compound; symmetry; system; functional; remark; result
rutile GeO2; P42/mnm; Co migration by the interstitial mechanism, path: the lowest for long-range travel along one line, charge +3; r²SCAN; "a change of spin could lower the barrier; a rival form or path lies close; not checked against measurements"; "volume of migration, defined as +∂E_m/∂p -1.2 Å³; strain derivative of the migration barrier for biaxial strain in the (001) plane (tensile positive) 371 meV/%; minimum strain derivative of the migration barrier over orientations, uniaxial stress along [100] (tensile strain positive) 90 meV/%; maximum strain derivative of the migration barrier over orientations, uniaxial stress along [100] (tensile strain positive) 107 meV/%"
wurtzite BeO; P63mc; Pt migration by the interstitial mechanism, path: the lowest for long-range travel within one plane, charge 0; HSE; "a rival form or path lies close; not checked against measurements"; "volume of migration, defined as +∂E_m/∂p -0.7 Å³; strain derivative of the migration barrier for biaxial strain in the (001) plane (tensile positive) 89 meV/%; minimum strain derivative of the migration barrier over orientations, uniaxial stress along [100] (tensile strain positive) 13 meV/%; maximum strain derivative of the migration barrier over orientations, uniaxial stress along [100] (tensile strain positive) 49 meV/%"
bcc Nb; -; vacancy-assisted diffusion of substitutional Cr on Nb sites, path: the lowest for long-range travel; r²SCAN; "an unconfirmed saddle; the same calculation in PBEsol missed its lab check"; "volume of migration, defined as +∂E_m/∂p 2.9 Å³; dE_m/dε for in-plane biaxial strain, (110) plane (ε > 0 in tension, min. over orientations) -92 meV/%; maximum ∂E_m/∂ε_biax over orientations, (110) plane, tensile strain positive 63 meV/%; slope of the hopping barrier versus tensile strain for uniaxial loading along [100] -9 meV/%"